Calculated properties

* ordered ZnS0.8Se0.2 (Cm, monoclinic): SevenNet-0 (machine-learned potential) formation energy per atom -0.79 eV atom⁻¹